When Ti2HfCN2 (space group Immm) is calculated with r2SCAN+rVV10, the theoretical energy gap is 0.00 eV.
As measured, bulk SiO2 (α-quartz, P3121) has a band gap of 8.9 eV. When α-quartz SiO<sub>2</sub>(0001) surface (slab thickness = 5.5 Å) is calculated with HSE06@PBE, the theoretical energy gap is 5.43 eV.